{"formula": "monoclinic HfO2, space group P21/c", "case": "in-plane lattice fixed to the polar phase's (001) plane at -1% biaxial strain, most stable orientation of this phase", "xc": "DFT (PBEsol)", "remark": "not checked against measurements", "⟨ε^S⟩, static relative permittivity": 17.7, "clamped static out-of-plane κ for the long axis along the film normal and the 2-fold axis in the film plane": 15.0, "ε∞ (mean)": 4.98, "lowest principal static dielectric constant at constant strain": 14.6, "intermediate principal value of the clamped static dielectric tensor": 18.8, "largest principal static εr at constant strain": 19.8}
{"formula": "praseodymium-doped HfO2, monoclinic P21/c polymorph, 12.5% cation-site substitution, 3.12% of O sites vacant as compensation", "case": "zero stress, one Hf28Pr4O62 special quasirandom structure (SQS)", "xc": "HSE06 hybrid DFT", "⟨ε^S⟩, static relative permittivity": 17.7, "lowest principal static dielectric constant at constant strain": 15.5, "intermediate principal value of the clamped static dielectric tensor": 18.1, "largest principal static εr at constant strain": 19.7}